DFT results

| Formula | Case | Method | Remark | Interatomic distance between bonded Si atoms [angstrom] | Minimum Si–Ge bond length [angstrom] | Largest bond length d(Si–Ge) [angstrom] | Si–C bond length to the adsorbate [angstrom] |
|---|---|---|---|---|---|---|---|
| clean Si$_{0.5}$Ge$_{0.5}$(100)-p(2×2) with buckled dimers | surface Si atom (bonded to Si and 2 Ge, and to C of the adsorbate; 0.5 Å below the adsorbate-free surface's top heavy atom) beside intact adsorbed hexafluorobutadiene, surface coverage 0.82 nm⁻² | r²SCAN+rVV10 | one random arrangement of the alloy | 2.35 | 2.39 | 2.40 | 1.95 |